Task: estimate the r2SCAN+rVV10//rev-vdW-DF2 result for O-O bond scission in adsorbed O2 to give 2 O* on Rh(100) (remark: not checked against measurements).
Answer: energy of reaction with all species adsorbed separately -2.73 eV

Q: What does HSE06-D3(BJ)//r2SCAN+rVV10 give for the reaction C2H2(g) → C2H2* (addition to dangling bonds; one C atom bonds to each site) at two neighbouring rebonded atoms at a step's foot (bare Si and bare Si) on clean Si(001)-(2×1) with rebonded SB steps (4.73 nm² cell) (remark: not checked against measurements; a structure isn't fully relaxed; the steps were kept buckled, though a level form with spins is lower in some methods)?
A: The overall reaction energy, from the separated reactants to the product is -3.29 eV.

Q: What does r2SCAN+rVV10//rev-vdW-DF2 give for the reaction H2* → 2 H* on Al/Ir-terminated IrAl(110) precovered with 4.9 I per nm² (1.02 nm² cell) (remark: not checked against measurements; it may split as it lands)?
A: The energy of reaction with all species adsorbed separately is -0.62 eV.

Q: What does r2SCAN+rVV10//rev-vdW-DF2 give for the reaction Al(N(CH3)2)(CH3O)* → Al(N(CH3)2)* + CH3O* on Al-terminated D023-ZrAl3(110) (remark: this method puts whole depositions too far uphill)?
A: The energy of reaction with all species adsorbed separately is 0.08 eV.